Simulation summary

We ran transition-state theory on rev-vdW-DF2//r²SCAN+rVV10 on dimethylbis(methylcyclopentadienyl)hafnium adsorbed on a full inhibitor layer of bis(dimethylamino)dimethylsilane (bound by SiMe2(NMe2)2 + H* → SiC4H12N* + C2H7N; 2.1 per nm²), less one molecule per cell, on amorphous SiO2 with 4.1×10¹⁴ OH/cm² (1.45 nm² slab cell, gas phase at 10 Pa) (remark: not checked against measurements; one patch of a glass that a learned potential made; the reference layer relaxed to a lower form; the slab has a lower form; with estimated vibrations) and found that its log10 of the equilibrium fractional coverage by the intact molecule at 250 °C, ignoring reactions is -7.7. We ran optB88-vdW//rev-vdW-DF2 on the splitting of AlH(CH3)* into AlH* and CH3* on the RuAl(100) surface with aluminum as the outermost layer (remark: this method puts whole depositions too far uphill) and found that its reaction energy for separately adsorbed reactants and products is 0.10 eV. When an O atom (neighbours Zn at 1.98 Å (which has 4 O), In at 2.04 Å (4 O), In at 2.16 Å (5 O), Zn at 2.17 Å (5 O)) in amorphous phase of In-Ga-Zn-O with 2:1:2 cation stoichiometry (defect-free melt-quenched model 1, after rearrangement to a lower-energy configuration, 1 eV broadening, energies calibrated against the measured peak of ZnO) is calculated with r²SCAN with a full core hole (remark: such values missed their lab check; a learned potential made the glass), the O K-edge absorption onset at a cross section of 0.25 Mb is 531.55 eV, the intensity-weighted mean energy of the O K-edge absorption (528–548 eV) is 538.49 eV, the 1st peak energy in O K-XANES (of 3 peaks) is 533.2 eV, the O K-edge absorption peak energy (2nd of 3 peaks) is 535.6 eV and the O K-edge XAS peak energy E_peak (3rd of 3) is 539.2 eV. When gaseous PMe(NEt2) (name: (diethylamido)(methyl)phosphorus) is calculated with ωB97M-V//ωB97X-D3(BJ) (remark: not checked against measurements), the adiabatic electron affinity is 0.54 eV. When the reaction cyclo[C(C(CH)(CH2))CCHC(CH2)CHCH]* + O* → cyclo[C(C(C)(CH2))CCHC(CH2)CHCH]* + OH* on Ru(10-15) is calculated with harmonic transition-state theory on r²SCAN+rVV10//rev-vdW-DF2 (remark: the same calculation in rev-vdW-DF2 missed its lab check on barriers), the log10 of the forward rate coefficient in s⁻¹ per surface site at 200 °C, for unit coverages of the reactants is -3.2, the log10 of the forward rate coefficient in s⁻¹ per surface site at 300 °C, for unit coverages of the reactants is -0.4, the log10 of the forward rate coefficient in s⁻¹ per surface site at 400 °C, for unit coverages of the reactants is 1.6 and the log10 kb (s⁻¹ per site, unit coverages) at 300 °C is 1.0. When a Ga atom (with a share of the trapped electrons; neighbours O at 1.90, 1.91 and 2.06 Å; nearest metal Zn at 2.50 Å; 1.68 Å from the defect) at an O vacancy (charge 0; the missing O was bonded to 2 Ga and 1 Zn; nearest metals Zn at 1.4 Å, Ga at 1.7 Å, Ga at 2.8 Å, Ga at 3.6 Å and In at 3.7 Å) in amorphous InGaZnO4 of low density (5.24 g/cm³) is calculated with HSE06 on r²SCAN geometries (remark: such values missed their lab check; a learned potential made the glass), the ⁷¹Ga C_Q is -32.4 MHz and the electric field gradient asymmetry parameter is 0.58. When the reaction O-H* + Ru(EtCp)2 → O-Ru(EtCp)* + EtCpH (Ru(EtCp)2 = bis(ethylcyclopentadienyl)ruthenium) at a full inhibitor layer of butylphosphonic acid (bound by BuPO3H2 + OH* → PC4H10O3* + H2O; 3.3 per nm²) on amorphous HfO2 with 6.7×10¹⁴ OH/cm² (slab cell with a surface area of 1.19 nm²) is calculated with HSE06-D3(BJ)//r²SCAN+rVV10 (remark: not checked against measurements; one patch of a glass that a learned potential made), the transition-state energy relative to the separated reactants is 3.19 eV, the surface reaction barrier starting from the adsorbed state is 3.98 eV, the inhibitor-induced shift in transition-state energy (inhibited minus uninhibited surface, each at its best site) is 2.46 eV, the reaction energy from the separated reactants to the adsorbed products is 3.13 eV and the ΔE_rxn (separated reactants → separated products) is 2.01 eV. We ran LC-ωPBE-D3(BJ)/SMD//B3LYP-D4 with no outer waters on the aqueous equilibrium [Ru(H2O)6]²⁺ + C6H4N3⁻ ⇌ [Ru(C6H4N3)(H2O)5]⁺ + H2O (ligand, in any protonation state: benzotriazole) (remark: the same calculation in ωB97M-V/SMD missed its lab check; the method's mean absolute error on like measurements is 8.8 log units) and found that its log₁₀ K_bind (25 °C) is 17.2. We ran r2SCAN on Si on Ge's site next to Sn on Ge's site in diamond-cubic Ge in Fd-3m (at the measured lattice, charge 0, C3v symmetry, local vibrational mode: the 2nd highest of 2, mainly a stretch of Sn-Si) and found that its isotopic shift Δν in the harmonic approximation (³⁰Si relative to ²⁸Si at the Si atom of the defect) is -10.8 cm^-1. When the reaction La* + 3 F* + SiI4(g) → La vacancy + LaF2I(g) + SiFI3(g) at a top La atom (originally bonded to 9 F) on LaF3(0001) (1.33 nm² cell) is calculated with rev-vdW-DF2//r²SCAN+rVV10 (remark: r2SCAN+rVV10 missed its lab check on which materials etch), the overall reaction energy per removed atom is 4.91 eV. When Hf4NiP in P4/mcc, no. 124 (structure optimized with r2SCAN) is calculated with HSE06 + Boltzmann transport with a constant relaxation time (remark: the same calculation in r2SCAN missed its lab check on Hall coefficients for a constant mean free path; a component's sign depends on the scattering that is assumed), the low-field Hall coefficient R0 for H ∥ a at T = 295 K is 1.14 ×10⁻¹⁰ m³/C, the low-field ordinary Hall coefficient RH at 295 K for B ∥ c is -7.12 ×10⁻¹⁰ m³/C and the ordinary RH at 295 K (low-field limit, directional average, negative if electron-like) is -1.62 ×10⁻¹⁰ m³/C. We ran r²SCAN+rVV10//rev-vdW-DF2 on the reaction ZrI4* + Si* → ZrI3* + SiI* on Si-terminated ZrSi2(021) (axes c < a < b) (remark: the same calculation in rev-vdW-DF2 missed its lab check) and found that its transition-state energy relative to the separately adsorbed reactants is 0.51 eV. We ran HSE06-D3(BJ)//r²SCAN+rVV10 on the reaction O-H* + O-Co(C5H5)* → (O)2Co* + CpH (later ligand exchange; following O-H* + CoCp2 → O-Co(C5H5)* + CpH; the grafted Co is bonded to one O and two OH of the surface) on (0001)-oriented α-Al2O3 with a hydroxylated surface, 15.3 bridge-bonded OH per nm² (lateral cell area of 1.37 nm²) (remark: not checked against measurements; the reference surface isn't in its lowest form; the surface rearranged as it relaxed) and found that its desorption energy of the gaseous product is 1.37 eV. We ran PBEsol on r²SCAN+rVV10 geometries on the (21-30)-oriented 180° domain wall in Ga0.750Sc0.250N with the wurtzite structure (IDB* wall with one kink per 2.5 unit cells, moving by kink propagation, one random alloy configuration with 216 sites) (remark: not checked against measurements) and found that its domain wall formation energy per unit area is 257 mJ/m². We ran DD-r²SCAN on a B dopant on a Ga site in GaN (minimum-energy configuration at every charge state) (remark: not checked against measurements) and found that its donor level (0/+) above Ev is 0.30 eV, its pressure coefficient of the (+1/0) charge transition level with respect to the valence band edge is -42 meV/GPa and its d[EC − ε(+1/0)]/dP is 80 meV/GPa. When H(ads) on Ir(111) predosed with B to 23.6 atoms per nm² (lateral cell area: 1.61 nm²) is calculated with r²SCAN+rVV10//rev-vdW-DF2 (remark: the same calculation in rev-vdW-DF2 missed its lab check on clean surfaces; the search may have missed a lower arrangement of the layer), the E_form (ref. H2(g)) is -0.89 eV.